Calculated properties

clean (110) facet of W, reaction Mo(PhEt)2 → C16H19Mo* + H* (by C-H scission; Mo(PhEt)2 = bis(ethylbenzene)molybdenum) at a full inhibitor layer of aniline (bound by aniline → C6H6N* + ½ H2; 2.0 per nm²), less one molecule per cell,, 1.48 nm² periodic slab, gas held at 10 Pa
functional: transition-state theory on rev-vdW-DF2//r²SCAN+rVV10
remark: not checked against measurements; a structure isn't fully relaxed; assumes that the H is carried off; with estimated vibrations
log10 of net reaction events per site per second at 150 °C, disregarding competing reactions: 4.2
log10 of net reaction events per site per second at 250 °C, disregarding competing reactions: 4.1
log10 of net reaction events per site per second at 350 °C, disregarding competing reactions: 4.1

amorphous Ta2O5 surface with an OH density of 4.7 nm⁻², reaction O-H* + HfCl4 → O-HfCl3* + HCl at a full inhibitor layer of bis(dimethylamino)dimethylsilane (bound by SiMe2(NMe2)2 + H* → SiC4H12N* + C2H7N; 3.1 per nm²), 1.27 nm² periodic slab, gas held at 10 Pa
functional: transition-state theory on r²SCAN+rVV10
remark: not checked against measurements; an unconfirmed saddle; one patch of a glass that a learned potential made; the separated products may be too high; the slab has a lower form; with estimated vibrations
log10 of net reaction events per site per second at 150 °C, disregarding competing reactions: -10.6
log10 of net reaction events per site per second at 250 °C, disregarding competing reactions: -8.9
log10 of net reaction events per site per second at 350 °C, disregarding competing reactions: -7.8

hydroxylated m-ZrO2(-111) slab carrying 4.5 bridging OH per nm², reaction O-[C4H12NSi]* + HfCl4 → O-HfCl3* + [C4H12NSi]Cl* at a full inhibitor layer of bis(dimethylamino)dimethylsilane (bound by SiMe2(NMe2)2 + H* → SiC4H12N* + C2H7N; 2.3 per nm²), less one molecule per cell,, 1.33 nm² periodic slab, gas held at 10 Pa
functional: transition-state theory on optB88-vdW//r²SCAN+rVV10
remark: not checked against measurements; the product can fall back, so it assumes a further step that takes 1 s; with estimated vibrations
log10 of net reaction events per site per second at 150 °C, disregarding competing reactions: -16.8
log10 of net reaction events per site per second at 250 °C, disregarding competing reactions: -12.9
log10 of net reaction events per site per second at 350 °C, disregarding competing reactions: -10.8

model SiOCH: methylated a-SiO2, 2.8 Si-CH3 nm⁻², 1.4 OH nm⁻², reaction O-H* + Ru(PhEt)(Et-chd) → O-Ru(PhEt)(Et-chd·H)* (Ru(PhEt)(Et-chd) = (1-ethyl-1,4-cyclohexadiene)(ethylbenzene)ruthenium) at a full inhibitor layer of butylphosphonic acid (bound by BuPO3H2 + OH* → PC4H10O3* + H2O; 0.7 per nm²), 1.45 nm² periodic slab, gas held at 10 Pa
functional: transition-state theory on optB88-vdW//r²SCAN+rVV10
remark: not checked against measurements; one patch of a glass that a learned potential made; the product can fall back, so it assumes a further step that takes 1 s; the slab may have a lower form; with estimated vibrations
log10 of net reaction events per site per second at 150 °C, disregarding competing reactions: -13.5
log10 of net reaction events per site per second at 250 °C, disregarding competing reactions: -14.0
log10 of net reaction events per site per second at 350 °C, disregarding competing reactions: -14.4

NH2/NH-terminated amorphous Si3N4 (4.3 NH2/nm², 4.3 NH/nm²), reaction N-H* + Ru(EtCp)2 → N-Ru(EtCp)* + EtCpH (Ru(EtCp)2 = bis(ethylcyclopentadienyl)ruthenium) at a full inhibitor layer of trichloro(propyl)silane (bound by Si(nPr)Cl3 + H* → SiC3H7Cl2* + HCl; 2.6 per nm²), 1.16 nm² periodic slab, gas held at 10 Pa
functional: transition-state theory on r²SCAN+rVV10
remark: not checked against measurements; a higher saddle may lie on the way; its edge-sharing tetrahedra may be unusually reactive; one patch of a glass that a learned potential made; the slab has a lower form; with estimated vibrations
log10 of net reaction events per site per second at 150 °C, disregarding competing reactions: -41.0
log10 of net reaction events per site per second at 250 °C, disregarding competing reactions: -33.4
log10 of net reaction events per site per second at 350 °C, disregarding competing reactions: -28.3

clean (111) facet of Cu, reaction SiMe3(NHSiMe3) → C6H18NSi2* + H* (by C-H scission; SiMe3(NHSiMe3) = hexamethyldisilazane), 0.88 nm² periodic slab, gas held at 10 Pa
functional: transition-state theory on rev-vdW-DF2//r²SCAN+rVV10
remark: this method missed its lab check on sticking probabilities; assumes that the H is carried off; crowded by its periodic images
log10 of net reaction events per site per second at 150 °C, disregarding competing reactions: -8.2
log10 of net reaction events per site per second at 250 °C, disregarding competing reactions: -6.8
log10 of net reaction events per site per second at 350 °C, disregarding competing reactions: -5.8
log10 of net reaction events per site per second at 450 °C, disregarding competing reactions: -5.1

clean TiN(100) surface, reaction GaMe3 → C3H8Ga* + H* (by C-H scission, with the H going to the surface's N; GaMe3 = trimethylgallium), 1.16 nm² periodic slab, gas held at 10 Pa
functional: transition-state theory on rev-vdW-DF2//r²SCAN+rVV10
remark: this method missed its lab check on sticking probabilities; the product can fall back, so it assumes a further step that takes 1 s; with estimated vibrations
log10 of net reaction events per site per second at 150 °C, disregarding competing reactions: -15.6
log10 of net reaction events per site per second at 250 °C, disregarding competing reactions: -15.5
log10 of net reaction events per site per second at 350 °C, disregarding competing reactions: -15.4
log10 of net reaction events per site per second at 450 °C, disregarding competing reactions: -15.3

clean (0001) facet of Ru, reaction Ru(tmm)(CO)3 → Ru(tmm)(CO)2* + CO* (Ru(tmm)(CO)3 = tricarbonyl(trimethylenemethane)ruthenium) at a full inhibitor layer of butanal (bound by butanal → C4H7O* + ½ H2; 3.8 per nm²), 1.57 nm² periodic slab, gas held at 10 Pa
functional: transition-state theory on r²SCAN+rVV10
remark: not checked against measurements; from a constrained structure, not a true saddle; the inhibitors move aside, over an unknown barrier; the top may be a constrained point on the way into the layer; with estimated vibrations
log10 of net reaction events per site per second at 150 °C, disregarding competing reactions: -18.9
log10 of net reaction events per site per second at 250 °C, disregarding competing reactions: -15.6
log10 of net reaction events per site per second at 350 °C, disregarding competing reactions: -13.2

amorphous MoO3 with 4.1 OH/nm² (model of the native oxide on Mo), reaction Ru(tmm)(CO)3 → Ru(tmm)(CO)2* + CO (Ru(tmm)(CO)3 = tricarbonyl(trimethylenemethane)ruthenium) at a full inhibitor layer of acetic acid (bound by AcOH + OH* → C2H3O2* + H2O; 4.1 per nm²), less one molecule per cell,, 1.46 nm² periodic slab, gas held at 10 Pa
functional: transition-state theory on HSE06-D3(BJ)//r²SCAN+rVV10
remark: not checked against measurements; a structure isn't fully relaxed; from a constrained structure, not a true saddle; one patch of a glass that a learned potential made; the reference layer relaxed to a lower form; the separated products may be too high; with estimated vibrations
log10 of net reaction events per site per second at 150 °C, disregarding competing reactions: -15.3
log10 of net reaction events per site per second at 250 °C, disregarding competing reactions: -12.5
log10 of net reaction events per site per second at 350 °C, disregarding competing reactions: -10.5

amorphous Al2O3 with 7.2 OH per nm², reaction Ru(tmm)(CO)3 → Ru(tmm)(CO)2* + CO (Ru(tmm)(CO)3 = tricarbonyl(trimethylenemethane)ruthenium) at a full inhibitor layer of acetic acid (bound by AcOH + OH* → C2H3O2* + H2O; 5.4 per nm²), 1.11 nm² cell, gas at 10 Pa
functional: transition-state theory on HSE06-D3(BJ)//r²SCAN+rVV10
remark: not checked against measurements; a higher saddle may lie on the way; a surface atom is drawn up, over an unknown barrier; an unconfirmed saddle; one patch of a glass that a learned potential made; the reference layer relaxed to a lower form; the slab has a lower form; with estimated vibrations
log10 of net reaction events per site per second at 150 °C, disregarding competing reactions: -33.5
log10 of net reaction events per site per second at 250 °C, disregarding competing reactions: -27.1
log10 of net reaction events per site per second at 350 °C, disregarding competing reactions: -22.8

Si(100) (2×1) reconstructed surface with every dimer atom capped by one H, reaction Si-H* + Si3H8 → Si-SiH3* + SiH3(SiH3), 1.18 nm² periodic slab, gas held at 10 Pa
functional: transition-state theory on optB88-vdW//r²SCAN+rVV10
remark: r2SCAN+rVV10 missed its lab check on sticking probabilities
log10 of net reaction events per site per second at 150 °C, disregarding competing reactions: -20.6
log10 of net reaction events per site per second at 250 °C, disregarding competing reactions: -16.7
log10 of net reaction events per site per second at 350 °C, disregarding competing reactions: -14.0
log10 of net reaction events per site per second at 450 °C, disregarding competing reactions: -12.1

Cu2O(100) with 5.6 bridging OH per 100 Å² (model for the native oxide on copper), reaction O-H* + MoCl5 → O-MoCl4* + HCl at a full inhibitor layer of acetic acid (bound by AcOH + OH* → C2H3O2* + H2O; 5.6 per nm²), less one molecule per cell,, 1.43 nm² periodic slab, gas held at 10 Pa
functional: transition-state theory on HSE06-D3(BJ)//r²SCAN+rVV10
remark: not checked against measurements; an unconfirmed saddle; the separated products may be too high; with estimated vibrations
log10 of net reaction events per site per second at 250 °C, disregarding competing reactions: 0.8
log10 of net reaction events per site per second at 400 °C, disregarding competing reactions: 1.2
log10 of net reaction events per site per second at 550 °C, disregarding competing reactions: 0.9